With PBE0-D3(BJ), we obtain for the gas-phase reaction AlMe2(GeH3) → AlMe2 + GeH3 an Al-L bond length in the reactant (L = leaving ligand, bound through Ge) of 2.476 angstrom, a total Mayer-Wiberg bond order to the leaving ligand of 0.92, a relaxed stretching force constant of the bond being broken of 124 N/m, a Q_Bader(L), L = leaving ligand, reactant geometry of -0.68 e and an electronic dissociation energy to frozen fragments of 296 kJ mol⁻¹.
With r2SCAN+rVV10, we obtain for the reaction Ti* + 2 BF3(g) → [2 B in Ti's place, with 2 F adsorbed]* + TiF4(g) at a top Ti atom (originally bonded to 5 O) on bare anatase TiO2(101) (1.55 nm² cell) (remark: not checked against measurements) a conversion energy ΔE_conv of -0.44 eV.
Calculations on interstitial Ta (Ta_i) diffusion in wurtzite AlN [No. 186] (path: the lowest for long-range travel within one plane, charge +2) with GGA-PBEsol (remark: the supercell may bias an open shell's anisotropy; not checked against measurements) yield a strain derivative of the migration barrier for biaxial strain in the (001) plane (tensile positive) of -30 meV/%, a smallest signed change in migration barrier per unit tensile strain over all orientations, uniaxial stress along [100] of -76 meV/% and a maximum strain derivative of the migration barrier over orientations, uniaxial stress along [100] (tensile strain positive) of 42 meV/%.
With scalar-relativistic CCSD(T), we obtain for an isolated pair of neutral B and Mn atoms (lowest electronic state found, relative to the separate atoms) (remark: not checked against measurements; less sure, as one determinant describes the pair poorly) an interatomic potential at 0.9 Å of 31.00 eV and an interatomic potential at 1.5 Å of 0.666 eV.
Calculations on Mg on Li's site in ferroelectric LiTaO3 [R3c] with r2SCAN with HSE06 band edges (remark: such peaks were too low in GaN; this method missed its lab check on levels) yield a vertical emission energy for radiative hole capture by the 0 state of 4.48 eV.
With GGA-PBEsol, we obtain for Pb-doped rutile TiO2 with 2 Pb replacing Ti and 2 O vacancies per 8 formula units (lowest-energy configuration found, relaxed at zero stress, space group Cm, ideal rutile axes a ≤ b, single domain, clamped, 0 K) (remark: the same calculation in r2SCAN+rVV10 missed its lab check; the rutile cell is probably only metastable; the rutile cell is partly reconstructed; the cell is polar, so this may be a frozen ferroelectric's response; undoped rutile TiO2 comes out much too soft) a lowest eigenvalue of ε(0) of 40.0, an intermediate principal static dielectric constant of 57.3 and a static relative permittivity εr (maximum principal value) of 70.8.
Calculations on an In atom (bonded to 4 O; to 5 O without the defect; 2.29 Å from the defect) at an O vacancy (charge 0; the missing O was bonded to 2 In and 1 Ga; nearest metals Ga at 1.4 Å, In at 1.7 Å, In at 2.3 Å, Ga at 3.3 Å and Zn at 3.8 Å) in reduced-density amorphous InGaZnO4 (ρ = 4.75 g cm⁻³) with HSE06 on r2SCAN geometries (remark: such values missed their lab check, which had only other elements; a learned potential made the glass) yield a ¹¹⁵In nuclear quadrupole coupling constant (C_Q) of -350 MHz.
With r2SCAN + SOC, we obtain for anti-Th3P4-type La4Sb3 (r2SCAN lattice parameters and atomic positions) (remark: without dispersion, so weakly bound layers or chains may lie too far apart) a ballistic-limit conductance per cross-sectional area, current crossing the (001) plane of 0.293 ×10¹⁵ S/m², a ballistic-limit conductance per cross-sectional area, current crossing the (110) plane of 0.280 ×10¹⁵ S/m² and a ballistic-limit conductance per cross-sectional area, current crossing the (111) plane of 0.285 ×10¹⁵ S/m².
Calculations on an O atom (bonded to 2 In, 1 Ga and 1 Zn at 1.88 to 2.37 Å) in a-InGaZnO (In:Ga:Zn = 3:1:1) (sample 3, generated by quenching, no defect introduced) with LAK on r2SCAN geometries (remark: such values missed their lab check; a learned potential made the glass) yield an electric quadrupole coupling constant C_Q of the O-17 nucleus of -1.82 MHz.
Calculations on substitutional Pt on the Ti site 1.3 Å below the Si-terminated C49-TiSi2(021) surface (axes a < c < b, Pt relaxes off the site) with rev-vdW-DF2 (remark: the real surface would probably be partly covered by its own adatoms) yield a vertical position of Pt above the clean surface's outermost atoms of -0.22 angstrom, an off-center displacement of Pt of 1.29 angstrom, a nearest Pt–Si separation of 2.37 angstrom, a net charge on platinum (Bader partitioning) of -1.19 e and a maximum relaxation distance of any host atom of 0.93 angstrom.
Calculations on the gas-phase ion-pair formation e⁻ + ZrCl(OMe) → ZrCl⁺ + OCH3⁻ + e⁻ with ωB97M-V//ωB97X-D3(BJ) (remark: not checked against measurements; a ground state's spin is unsure) yield a thermodynamic threshold energy at 0 K of 10.23 eV.
Calculations on Hg on the Si site (Hg_Si) in beta-Si3N4 (lowest-energy structure taken separately for each charge) with HSE06 hybrid DFT (remark: the supercell may bias an open shell's anisotropy; not checked against measurements) yield a hydrostatic strain-induced shift in formation energy for charge state q = 0 at ΔV/V = -1.5% of 382 meV, a hydrostatic strain-induced shift in formation energy for charge state q = 0 at ΔV/V = +1.5% of -381 meV, a formation enthalpy change of the defect in charge state 0 with -2% equibiaxial strain in the (001) plane of 703 meV, a formation enthalpy change of the defect in charge state 0 with +2% equibiaxial strain in the (001) plane of -785 meV, a formation enthalpy change of the defect in charge state 0 with uniaxial loading along [100] to -1% strain, preferred orientation of 10 meV and a formation enthalpy change of the defect in charge state 0 with uniaxial loading along [100] to +1% strain, preferred orientation of -200 meV.
With scalar-relativistic r2SCAN, we obtain for a two-atom system of uncharged Rb and Ru in free space (lowest state identified, spin-unrestricted SCF) an expectation value of the S² operator with the atoms 0.3 Å apart of 0.75, an expectation value of the S² operator with the atoms 0.35 Å apart of 1.75, an expectation value of the S² operator with the atoms 0.4 Å apart of 0.75, an expectation value of the S² operator with the atoms 0.45 Å apart of 0.75, an expectation value of the S² operator with the atoms 0.5 Å apart of 0.75 and an expectation value of the S² operator with the atoms 0.6 Å apart of 0.75.
With r2SCAN meta-GGA, we obtain for pseudomorphic Al0.5Ga0.5N on GaN(0001) (interface (2): Al0.5Ga0.5N/GaN, GaN surface orientation (000-1), N-face) (remark: the alloy is an ordered stand-in; not checked against measurements) a conduction band offset (CBM of Al0.5Ga0.5N less that of GaN) of 0.65 eV.
Calculations on an In atom (bonded to 5 O; 3.91 Å from the defect) at interstitial H (charge -1; as a hydroxyl; nearest metals In at 2.8 Å, In at 2.8 Å, In at 2.9 Å, In at 3.0 Å and In at 3.1 Å) in a-InGaZnO (In:Ga:Zn = 2:1:1) with LAK on r2SCAN geometries (remark: such values missed their lab check, which had only other elements; a learned potential made the glass; it may ionize in a larger cell; metals trap two of the electrons, and in HSE06 such forms are almost never as stable as charge +1; includes a lasting rearrangement of the glass) yield a ¹¹⁵In nuclear quadrupole coupling constant (C_Q) of 195 MHz.
Calculations on the reaction Mg* + Cl* + HBr(g) → MgBr* + HCl(g) at a top Mg atom (originally bonded to 5 Cl) on (10-14) MgCl2 (lateral cell area of 1.56 nm²) with RPBE//r2SCAN+rVV10 (remark: not checked against measurements) yield a reaction energy of the ligand's uptake of 0.05 eV.
Calculations on the reaction CH2NC* → CH2* + CN* on Al/Ir-terminated IrAl(110) with r2SCAN+rVV10//rev-vdW-DF2 (remark: not checked against measurements) yield a reaction energy relative to isolated adsorbed species, without coadsorbate interactions of 0.04 eV.
Calculations on the etch step *MoOCl2 + *Cl → MoOCl3(g) (the Mo is an adatom, and takes Cl from the terrace) on Mo(110) + 3.6 Cl nm⁻² (terrace) (lateral cell area of 1.12 nm²) with RPBE//r2SCAN+rVV10 (remark: not checked against measurements; the open-shell product is less sure; the product is barely a minimum) yield a ΔE_des of the gaseous product of 2.48 eV.
Calculations on the nearest metal to an H on metal at an O vacancy holding one H (charge +1) in a-InGaZnO (In:Ga:Zn = 2:1:2) with HSE06 on r2SCAN geometries (remark: such values missed their lab check; a learned potential made the glass; some sites include a lasting rearrangement of the glass) yield a mean absolute ⁶⁷Zn quadrupolar coupling constant C_Q over 4 sites where that atom is Zn of 22.5 MHz, a minimum magnitude of the ⁶⁷Zn quadrupolar coupling constant C_Q over 4 sites where that atom is Zn of 16.7 MHz, a maximum absolute nuclear quadrupole coupling constant C_Q of zinc-67 among 4 sites where that atom is zinc of 28.3 MHz and a variability (1 SD) in the magnitude of the ⁶⁷Zn QCC (C_Q) across 4 Zn-occupied sites of 4.8 MHz.
Calculations on B on the Ga site (B_Ga) in wurtzite GaN [No. 186] (charge +1, spin 1/2, about C3v symmetry, nucleus: Ga with 4 N at 1.93 to 2.05 Å, 5.2 Å from the atom with the most spin, mean of 3 alike) with PBEsol on HSE06 geometries (remark: the isotropic part lacks core polarization) yield a Fermi contact term for ⁶⁹Ga of -10.4 MHz and an axial hyperfine coupling constant b of ⁶⁹Ga (with A∥ = a + 2b) of 1.10 MHz.
Calculations on ring fragment cyclo[C(C(C)(CH2))CCC(CH2)CHCH] adsorbed on the Ru(10-15) facet with rev-vdW-DF2 yield a shortest C-Ru distance (adsorbate C, surface Ru) of 1.98 angstrom and a length of the longest C-C bond within the adsorbed species of 1.49 angstrom.
With r2SCAN-D4/SMD//B3LYP-D4 with no outer waters, we obtain for the aqueous conversion of [Co(C4H4O5)(H2O)3] (octahedral, quartet, ligand bound by 1 alcohol OH and 2 carboxyl O, protonated at coordinated alcohol O) to [Co(C4H4O5)(H2O)5] (octahedral, quartet, ligand bound by 1 carboxyl O, protonated at alcohol O) (balanced by liquid water; ligand, in any protonation state: L-malate) (remark: not checked against measurements) a standard-state Gibbs free energy change (25 °C) of 4.6 kJ mol⁻¹.
Calculations on the reaction [C2H5O]* + Hf(NMe2)4 → NMe2* + [C2H5O]Hf(NMe2)3 (Hf(NMe2)4 = tetrakis(dimethylamido)hafnium) at a full inhibitor layer of ethanol (bound by EtOH → C2H5O* + ½ H2; 6.7 per nm²), less one molecule per cell, on clean TiN(100) (lateral cell area: 1.78 nm²) with optB88-vdW//r2SCAN+rVV10 (remark: not checked against measurements) yield a transition-state level, with the zero of energy at the separated reactants of 1.81 eV and an activation energy from the adsorbed state of 2.71 eV.
With rev-vdW-DF2//r2SCAN+rVV10, we obtain for the etch step (*O)Si(OH)3 + H2O(g) → *OH + Si(OH)4(g) (H2O breaking the last Si-O back bond; once the site has reacted with 2 H2O) on α-cristobalite SiO2(101) surface with 4.9 single silanols/nm² (periodic slab with a lateral area of 1.63 nm²) (remark: r2SCAN+rVV10 missed its lab check on barriers; a higher saddle may lie on the way) an activation barrier relative to the adsorbed reactants of 1.59 eV, a transition-state energy minus the sum of the isolated reactant energies of 0.82 eV and an activation energy of the reverse reaction starting from the adsorbed products of 1.17 eV.